DFT results

When a (10-10) slab of hexagonal Zr<sub>2</sub>InN (P6<sub>3</sub>/mmc) is calculated with r2SCAN+rVV10, the surface formation energy is 2.00 J m-2.

We ran r2SCAN meta-GGA on the (001) surface of TaAu2 (P4/nmm) and found that its surface formation energy is 0.80 J m-2.

When a (0001) slab of trigonal CaAu<sub>12</sub>Pb<sub>3</sub>Bi<sub>2</sub> (P3m1) (another cut) is calculated with r2SCAN meta-GGA, the surface formation energy is 0.66 J m-2.

We ran r2SCAN+rVV10 on a (001) slab of tetragonal CrTiO<sub>5</sub> (P4/n) (no spin) and found that its surface formation energy is 0.55 J m-2.

When a (001) slab of tetragonal Ca<sub>5</sub>HO<sub>4</sub> (I4/m) is calculated with r2SCAN+rVV10, the surface formation energy is 0.51 J m-2.

When a (001) slab of tetragonal KLa<sub>3</sub>Sb<sub>2</sub> (P4/nmm) is calculated with DFT (PBE), the surface formation energy is 0.12 J m-2.

When a (001) slab of tetragonal NaHf<sub>3</sub>Pd<sub>5</sub> (P4/nmm) is calculated with r2SCAN+rVV10, the surface formation energy is 0.24 J m-2.

We ran r2SCAN+rVV10 on a (10-1) slab of monoclinic Cs<sub>2</sub>SnO<sub>2</sub> (P2<sub>1</sub>/c) and found that its surface formation energy is 0.28 J m-2.

When the (0001) surface of K2TiCl6 (P-31m) is calculated with r2SCAN+rVV10, the surface formation energy is 0.05 J m-2.

When a (010) slab of CrB-type vanadium monoboride is calculated with r2SCAN+rVV10, the surface formation energy is 4.39 J m-2.

When a (101) slab of tetragonal BaAl<sub>4</sub> (I4/mmm) is calculated with r2SCAN+rVV10, the surface formation energy is 1.02 J m-2.

We ran r2SCAN+rVV10 on the (11-2) surface of KNa(N3)2 (C2/m) and found that its surface formation energy is 0.18 J m-2.

When a (211) slab of cubic Sc<sub>2</sub>NF<sub>3</sub> (Pn-3m) (another cut) is calculated with r2SCAN meta-GGA (remark: perhaps lowered by a distortion), the surface formation energy is 0.91 J m-2.

We ran r2SCAN+rVV10 on a (001) slab of I-copper tungsten sulfide and found that its surface formation energy is 0.16 J m-2.

When a (211) slab of tetragonal Cs<sub>2</sub>YbI<sub>2</sub>Br<sub>2</sub> (I4/mmm) is calculated with r2SCAN+rVV10, the surface formation energy is 0.24 J m-2.

We ran r2SCAN meta-GGA on a (110) slab of monoclinic MgAu<sub>9</sub> (P2/m) and found that its surface formation energy is 0.71 J m-2.

When a (001) slab of tetragonal BaRu<sub>2</sub>Ge<sub>2</sub> (I4/mmm) (another cut) is calculated with DFT (PBE), the surface formation energy is 0.84 J m-2.

We ran r2SCAN meta-GGA on a (112) slab of tetragonal ThIrSi<sub>3</sub> (I4mm) and found that its surface formation energy is 1.40 J m-2.

We ran rev-vdW-DF2 on the (0001) surface of Ag2HfCl6 (P-31m) and found that its surface formation energy is 0.10 J m-2.

We ran r2SCAN meta-GGA on a (201) slab of orthorhombic SrNiSi (Pnma) (no spin) and found that its surface formation energy is 0.80 J m-2.

When a (10-10) slab of 1T'''-molybdenum disulphide is calculated with r2SCAN+rVV10, the surface formation energy is 0.73 J m-2.

When a (001) slab of tetragonal Zn<sub>2</sub>SiSb<sub>2</sub>I<sub>2</sub> (P-4m2) is calculated with r2SCAN+D4, the surface formation energy is 0.09 J m-2.

When a (100) slab of CsCl-type IrGa (Pm-3m) is calculated with DFT (PBE), the surface formation energy is 1.29 J m-2.

When a (001) slab of tetragonal CsThRu<sub>4</sub>As<sub>4</sub> (P4/mmm) is calculated with DFT (PBE), the surface formation energy is 0.25 J m-2.